DFT (r2SCAN) run on Li2CdUS4 in P2/m finished: theoretical minimum direct band gap = 0.65 eV
DFT (r2SCAN) run on FePd2 in I4/mmm finished: atomic volume = 14.3 Å³/atom